Calculated properties

| Crystal | Symmetry | System | Functional | Remark | Formation energy from the elements [eV per atom] | experimental value |
|---|---|---|---|---|---|---|
| TiWAl | P-6m2 | - | MACE-MPA-0 (machine-learned potential) | - | -0.03 | - |
| tetragonal PbTi2HfO6 | P4/mmm, No. 123 | - | GGA-PBEsol | - | -2.43 | - |
| hexagonal MoSSe | P-6m2, No. 187 | P-6m2 ordering, 35% unlike pairs | r2SCAN+D3(BJ) | - | -0.89 | - |
| trigonal Hf2ZrNbS8 | P-3m1, No. 164 | - | PBE+D3(BJ) | - | -1.54 | - |
| h-MgO | P63/mmc | - | LDA | - | -2.98 | MgO (periclase, Fm-3m): formation enthalpy = -3.1181 eV/atom (298 K, coarse crystals) |
| tetragonal AsNbO4 | P-4m2, No. 115 | - | GGA-PBEsol | - | -1.88 | - |
| monoclinic In2Ga2P3As | Pm, No. 6 | - | PET-OMat-S (machine-learned potential) | - | -0.27 | - |
| TaRuIrCo | Pmmm | - | r²SCAN | doubtful: it includes the strain energy of another functional's geometry | -0.35 | - |